Simulation summary

* SrSnS2 in Pmn2_1, No. 31: optB86b-vdW theoretical lowest direct band-gap energy E_dir 0.663 eV
* ScCuO2, (11-20)-oriented slab, with a thickness of about 10 Å: DFT-HSE06 theoretical lowest direct band-gap energy E_dir 3.580 eV
* LaCN2F(100) surface in Cmcm, No. 63, slab thickness = 3.8 Å: DFT (LDA) theoretical lowest direct band-gap energy E_dir 3.055 eV
* Li2TeCl6 in P-31m, sheet, 3 layers: HSE06+D3 theoretical lowest direct band-gap energy E_dir 3.660 eV
* NiAs-type BaO(10-10) surface, slab thickness = 9.7 Å: BLYP (remark: doubtful) theoretical lowest direct band-gap energy E_dir 1.775 eV; vs observed: bulk BaO (NaCl type, Fm-3m): smallest direct gap = 3.98 eV (single crystal, 2 K, direct gap at X point)
* CsClF6 in R-3m, No. 166: HSEsol theoretical lowest direct band-gap energy E_dir 4.464 eV
* BeZn3SeTe3 in Cm, No. 8: DFT-HSE06 theoretical lowest direct band-gap energy E_dir 1.976 eV, harmonic mean of the directional hole effective masses 0.370 mₑ
* HgZn2S2Se(11-20) surface in P3m1, No. 156, slab thickness = 6.0 Å: SCAN+rVV10 theoretical lowest direct band-gap energy E_dir 1.861 eV
* Cs2SiH2F4(010) surface in C2/m, No. 12, slab thickness = 8.8 Å: r2SCAN-L theoretical lowest direct band-gap energy E_dir 4.279 eV
* In2TeMoO8 in Cmmm, No. 65: GAM (remark: doubtful: the gap is so narrow that the bands may be crossed or inverted) theoretical lowest direct band-gap energy E_dir 0.232 eV
* Mg2CuInS4(100) surface in I-42m, No. 121, slab thickness = 8.4 Å: PBEsol+D3(BJ) theoretical lowest direct band-gap energy E_dir 1.333 eV
* MgC2(110) surface in P4_2/mnm, No. 136, slab thickness = 5.5 Å: DFT-HSE06 theoretical lowest direct band-gap energy E_dir 4.481 eV
* K2CuNbSe4(010) surface in Fddd, No. 70, slab thickness = 10.0 Å: DFT-HSE06 theoretical lowest direct band-gap energy E_dir 2.034 eV
* SrSn2Te3(010) surface in Immm, No. 71, slab thickness = 9.6 Å: r2SCAN+SOC theoretical lowest direct band-gap energy E_dir 0.885 eV
* YScCS(11-20) surface in R3m, No. 160, slab thickness = 5.3 Å: DFT-PBEsol (remark: doubtful: the gap is so narrow that the bands may be crossed or inverted) theoretical lowest direct band-gap energy E_dir 0.296 eV
* Y2PtAs2, (11-20) film, about 8 Å thick (on the ordered crystal's own axes): DFT-HSE06 theoretical lowest direct band-gap energy E_dir 0.414 eV
* Sr2ScSbO6, (010) film, about 11 Å thick: DFT-HSE06 theoretical lowest direct band-gap energy E_dir 3.749 eV
* KNa2P(100) surface in Pmmn, No. 59, slab thickness = 14.7 Å: DFT-HSE06 theoretical lowest direct band-gap energy E_dir 0.831 eV
* Rb2LiAlH6 in Fm-3m, No. 225: HISS theoretical lowest direct band-gap energy E_dir 4.311 eV
* Ca2CdBi2(100) surface in Cmc2_1, No. 36, slab thickness = 9.5 Å: HISS theoretical lowest direct band-gap energy E_dir 0.795 eV
* Na2PtSe2 in Cmc21, (100) surface, 3.7 Å film: DFT-HSE06 theoretical lowest direct band-gap energy E_dir 1.895 eV
* TiGeO4 in I-4m2, No. 119: DFT (LDA) theoretical lowest direct band-gap energy E_dir 2.635 eV
* MgHg2SSe2(010) surface in Cmc2_1, No. 36, slab thickness = 10.9 Å: HSE12s theoretical lowest direct band-gap energy E_dir 1.902 eV
* Cu2GeO3(010) surface in Cc, No. 9, slab thickness = 10.6 Å: DFT-r2SCAN theoretical lowest direct band-gap energy E_dir 0.639 eV
* KICl2 in C2/c, (001) surface, 8.7 Å film: DFT-HSE06 theoretical lowest direct band-gap energy E_dir 3.773 eV
* CaV2O6(010) surface in C2/c, No. 15, slab thickness = 9.8 Å: HSE12 theoretical lowest direct band-gap energy E_dir 5.352 eV
* Fr2Na3Br5(010) surface in C2/m, No. 12, slab thickness = 7.0 Å: HSE12 theoretical lowest direct band-gap energy E_dir 4.871 eV
* SiAsS in P-1, No. 2, two-dimensional structure, 4 monolayers: HSE03 (remark: doubtful: the cell may not be fully relaxed) theoretical lowest direct band-gap energy E_dir 2.453 eV
* PbSnSe2 in P4/nmm, (100) surface, 8.5 Å film: HSE03 theoretical lowest direct band-gap energy E_dir 1.138 eV
* K2HfH6(10-10) surface in P-62m, No. 189, slab thickness = 21.7 Å: WC theoretical lowest direct band-gap energy E_dir 3.288 eV
* AuAlS2(11-20) surface in R-3m, No. 166, slab thickness = 12.3 Å: HSEsol theoretical lowest direct band-gap energy E_dir 2.729 eV
* Na2PtS2(010) surface in Immm, No. 71, slab thickness = 9.9 Å: DFT-HSE06 theoretical lowest direct band-gap energy E_dir 1.450 eV